Crystal, Space group, System, Functional, Workfunction [eV]
Rb3As2 (rubidium arsenide), "C2/c, #15", "(110) facet, slab thickness = 12.6 Å", DFT-r2SCAN, 1.9